DFT results

Within MS-B86bl, In6AlP5Sb2 (R3m) (-1.2% biaxial strain in the (0001) plane) is found to have a volume of 27.4 Å3/atom.

Ba2PtFeZn6 (Fm-3m, #225) (under 4 GPa) was studied in DFT (r2SCAN), where its volume equals 21.1 Å3/atom.

Hf2WNi4Ge4 (Immm) was studied in DFT-PBEsol, where its volume equals 14.1 Å3/atom.

ordered Ga0.6In0.4P0.4Sb0.6 (I-4m2, #119) was studied in SevenNet-l3i5 (machine-learned potential), where its volume equals 28.3 Å3/atom.